Calculated properties

r2SCAN+rVV10 gives BiPd2Sr (space group Pmmn) a computed band gap with spin-orbit coupling of 0.00 eV.
r2SCAN+rVV10 gives In3BiTe4 (space group I4/mmm) a computed band gap with spin-orbit coupling of 0.00 eV.
r2SCAN+rVV10 predicts that K4UNp3S8 (space group R-3m) has a computed band gap with spin-orbit coupling of 0.00 eV.
r²SCAN gives Co2MnHf3 (space group P4/mmm) a computed band gap with spin-orbit coupling of 0.00 eV.